A surface Co atom (bonded to 7 Si, and to W of the adsorbate; 0.2 Å below the adsorbate-free surface's top heavy atom) beside reacted WF6 (split into F5W (on Co and Si) and F (on Si)) on bare CoSi2(111) slab whose topmost trilayer is Si–Co–Si (areal coverage of 0.91 per square nanometer) was studied in RPBE ΔSCF on r²SCAN+rVV10 geometries (remark: its lab check passed, but had no case like this; other products may be lower), where its Co 2p3/2 CLS relative to the substrate component equals 0.69 eV. A surface Co atom (bonded to 9 Co, and to F of the adsorbate; 0.2 Å above the adsorbate-free surface's top heavy atom; one of 6 alike) beside reacted MoF6 (split into F5Mo (on Co) and F (on Co)) on clean Co(0001) (areal coverage of 1.19 per square nanometer) was studied in RPBE ΔSCF on r²SCAN+rVV10 geometries (remark: its lab check passed, but had no case like this; other products may be lower; about the mean of a spin-split line), where its Co 2p3/2 CLS relative to the substrate component equals -0.23 eV.